Calculated properties

When InTlNa2Br4 [P-1, #2] is calculated with DFT-HSE06 (remark: doubtful: it includes the strain energy of another functional's geometry), the energy relative to the P2/m ordering with 46% unlike pairs is 18.47 meV/atom.